Simulation summary

- K2TeBr4I2 (space group C2/m), -1% biaxial strain in the (010) plane: PET-MAD-S 1.6+D3(BJ) (machine-learned potential) strain energy E$_s$ 0.573 meV per atom, mean in-plane stress σ$_∥$ (positive = tensile) -0.268 GPa
- Bi$_2$Te$_3$ (bismuth(III) telluride) (space group P-3m1, #164), +2% biaxial strain in the (0001) plane: mBEEF electron effective mass m* 0.13 m0 [lab value: unstrained Bi2Te3 (tetradymite, R-3m): electron mass = 0.58 m_e (density-of-states)]
- TiRhCo$_2$ (space group P4/mmm, #123): AM05 D(E) averaged from about 0.2 eV below to about 0.2 eV above E$_F$ 1.339 states/eV per atom, avg. Fermi velocity v$_F$ 2.599 10⁵ m/s
- ordered Cd$_{0.25}$Hg$_{0.75}$Te (space group R3m, #160): GGA-PBEsol computed bandgap energy 0.00 eV